Computed values

According to LAK on r²SCAN geometries, an O atom (bonded to 2 In and 1 Ga; 3.72 Å from the defect) at an O vacancy (charge +2; the missing O was bonded to 1 In, 1 Ga and 2 Zn; nearest metals Zn at 2.1 Å, In at 2.2 Å, Zn at 2.3 Å, Ga at 2.6 Å and Ga at 3.6 Å) in a-InGaZnO₄ cooled at a rate of 3 × 10¹² K/s (remark: such values missed their lab check; a learned potential made the glass; includes a lasting rearrangement of the glass) has a quadrupole coupling C_Q of ¹⁷O of 4.72 MHz.